Calculated properties

4H-SiC, C_Si-B_Si associate, 4H polytype, charge 0, spin 1/2, on the quasi-cubic site of Si and the quasi-cubic site of Si, about C1 symmetry, nucleus: C with 1 C at 1.57 Å and 2 Si at 1.90 to 1.92 Å, with the most spin; DD-PBE0 on HSE06 geometries; carbon-13 contact hyperfine coupling: 85.1 MHz; anisotropic ¹³C HFC A_aniso (A∥ = A_iso + 2A_aniso): 59.4 MHz; integrated spin magnetization in the atom's Voronoi volume: 0.647 electrons